DFT results

| compound | case | functional | QTAIM atomic charge of F in the ground state [e] |
|---|---|---|---|
| rock-salt magnesium oxide | F_O-Na_Mg complex, charge 0, atom: F with 5 Mg at 2.09 to 2.22 Å and 1 Na at 2.22 Å, part of the defect | r2SCAN | -0.93 |